With rVV10, we obtain for SiH3Br in Cmc21 (at 2 GPa) a lowest ω$_{opt}$(Γ) (< 0 if imaginary) of 52.08 cm^-1.
Calculations on wolframite InO$_4$Ta (+1% equibiaxial strain in (001), other strain components zero) with HSE06 yield a lowest ω$_{opt}$(Γ) (< 0 if imaginary) of 105.7 cm^-1.
With GAM, we obtain for ordered In₀.₅Ga₀.₂₅Al₀.₂₅P in P3m1, no. 156 (pressurized to 4 GPa) a lowest ω$_{opt}$(Γ) (< 0 if imaginary) of 50.65 cm^-1.
Calculations on F$_4$LiRh in Cmmm with PET-MAD-S 1.6 (machine-learned potential) yield a lowest ω$_{opt}$(Γ) (< 0 if imaginary) of 17.99 cm^-1.
Calculations on Al$_4$As$_3$InN$_2$ in I$\bar{4}$m2 with PET-OMAD-S (machine-learned potential) yield a lowest ω$_{opt}$(Γ) (< 0 if imaginary) of 44.49 cm^-1.
Calculations on AsB$_4$Sb$_3$ in I$\bar{4}$2m with PBEsol yield a lowest ω$_{opt}$(Γ) (< 0 if imaginary) of 135.9 cm^-1, a κ$_l$,avg (300 K) of 161.1 W/m-K, a lattice thermal conductivity perpendicular to the c axis at 300 K of 167.7 W/m-K, a lattice thermal conductivity κ$_L$ along c at 300 K of 147.7 W/m-K and an isotopically pure lattice thermal conductivity κ$_{pure}$ at 300 K, averaged over x, y and z of 217.8 W/m-K.
Calculations on AlKS$_2$ in R$\bar{3}$m with WC yield a lowest ω$_{opt}$(Γ) (< 0 if imaginary) of 116.6 cm^-1.
With PBEsol, we obtain for Pt2ZnGa2 in P-3m1 a lowest ω$_{opt}$(Γ) (< 0 if imaginary) of 85.87 cm^-1.
With optB88-vdW, we obtain for Sc2PN in P4/mmm a lowest ω$_{opt}$(Γ) (< 0 if imaginary) of -169.3 cm^-1.
Calculations on Cu2ZnGeS3Te in Cm with HSE06 yield a lowest ω$_{opt}$(Γ) (< 0 if imaginary) of 71.68 cm^-1.
Calculations on CuIr$_2$Zn in P4mm with PBEsol yield a lowest ω$_{opt}$(Γ) (< 0 if imaginary) of 110.5 cm^-1.
Calculations on AuTa in P4/nmm with HSE06 yield a lowest ω$_{opt}$(Γ) (< 0 if imaginary) of 50.63 cm^-1.
Calculations on HfS$_2$ in R$\bar{3}$m (at p = 0.5 GPa) with PET-OMat-S+D3(BJ) (machine-learned potential) yield a lowest ω$_{opt}$(Γ) (< 0 if imaginary) of 144.8 cm^-1.
With LDA, we obtain for BaCd$_2$O$_3$ in P$\bar{3}$m1 a lowest ω$_{opt}$(Γ) (< 0 if imaginary) of 75.57 cm^-1.
With MACE-MPA-0 (machine-learned potential), we obtain for BaNbO$_8$P$_2$ in C2/m (uniaxial [100] strain of +1.5%) a lowest ω$_{opt}$(Γ) (< 0 if imaginary) of 11.92 cm^-1.
With r²SCAN, we obtain for C$_2$CrMoTaV in P4mm (uniaxial [110] strain of +1%) a lowest ω$_{opt}$(Γ) (< 0 if imaginary) of 143.1 cm^-1.
Calculations on L12 Al$_3$Ti (ε = +1% along [110], all other strain components zero) with HSE06 yield a lowest ω$_{opt}$(Γ) (< 0 if imaginary) of 261.9 cm^-1.
Calculations on ordered Hg$_{0.8}$Cd$_{0.2}$S in R3m with Stillinger-Weber (force field) yield a lowest ω$_{opt}$(Γ) (< 0 if imaginary) of 33.77 cm^-1.
Calculations on Ga$_5$HfRu in P4/mmm with HSE06 yield a lowest ω$_{opt}$(Γ) (< 0 if imaginary) of 91.75 cm^-1.
With HSE06, we obtain for ZnNi2AuN in P4/mmm a lowest ω$_{opt}$(Γ) (< 0 if imaginary) of 51.20 cm^-1.
With r²SCAN, we obtain for Co$_4$Fe in R$\bar{3}$m a lowest ω$_{opt}$(Γ) (< 0 if imaginary) of 66.41 cm^-1.
With HSE06, we obtain for AsPdSb in Pmn2$_1$ a lowest ω$_{opt}$(Γ) (< 0 if imaginary) of 83.20 cm^-1.
With r²SCAN, we obtain for AsGa$_2$In$_3$Sb$_4$ in R3m a lowest ω$_{opt}$(Γ) (< 0 if imaginary) of 28.93 cm^-1.
With r²SCAN, we obtain for CaCd$_2$Cs$_2$S$_4$ in C2/m a lowest ω$_{opt}$(Γ) (< 0 if imaginary) of 40.86 cm^-1, an average ε$_∞$ of 4.252 and a mean long-wavelength refractive index of 2.062.
With r²SCAN, we obtain for GaIn$_2$P$_3$Y$_6$ in C2/m (biaxial ε$_∥$ = +0.5%, (010) plane) a lowest ω$_{opt}$(Γ) (< 0 if imaginary) of 49.45 cm^-1.
Calculations on KRbRuO2Cl4 in I-4m2 with r²SCAN (remark: doubtful: two programs disagree under PBEsol) yield a lowest ω$_{opt}$(Γ) (< 0 if imaginary) of -130.4 cm^-1.
With PET-OMat-S (machine-learned potential), we obtain for AgSc$_2$Sn in Fm$\bar{3}$m a lowest ω$_{opt}$(Γ) (< 0 if imaginary) of 85.20 cm^-1.
Calculations on As$_2$CuIn$_3$Se$_2$ in P$\bar{4}$m2 with r²SCAN yield a lowest ω$_{opt}$(Γ) (< 0 if imaginary) of 44.51 cm^-1, a κ$_l$,avg (300 K) of 7.569 W/m-K, a lattice thermal conductivity perpendicular to the c axis at 300 K of 8.253 W/m-K, a lattice thermal conductivity κ$_L$ along c at 300 K of 6.200 W/m-K and an isotopically pure lattice thermal conductivity κ$_{pure}$ at 300 K, averaged over x, y and z of 7.598 W/m-K.
Calculations on CdMg$_2$Se$_4$Zn in P$\bar{4}$m2 with PBEsol yield a lowest ω$_{opt}$(Γ) (< 0 if imaginary) of 40.13 cm^-1, an average ε$_∞$ of 5.973, a mean long-wavelength refractive index of 2.444 and a birefringence (n$_e$ − n$_o$) of -0.027.
With r²SCAN, we obtain for NbPt$_2$ in Immm (+1.6% equibiaxial strain in (001), other strain components zero) a lowest ω$_{opt}$(Γ) (< 0 if imaginary) of 95.23 cm^-1.
With MACE-MPA-0 (machine-learned potential), we obtain for CaPtRuSi$_2$ in I$\bar{4}$m2 a lowest ω$_{opt}$(Γ) (< 0 if imaginary) of 132.3 cm^-1.
Calculations on ordered In$_{0.75}$Ga$_{0.25}$As in P$\bar{4}$m2 with r²SCAN yield a lowest ω$_{opt}$(Γ) (< 0 if imaginary) of 49.00 cm^-1.